* Li2AlRhS4 (P2/c, monoclinic): r2SCAN meta-GGA calculated Eg 1.80 eV
* ZrTa2B7 (C2/m, monoclinic): r2SCAN meta-GGA magnetic moment 0.00 μB per atom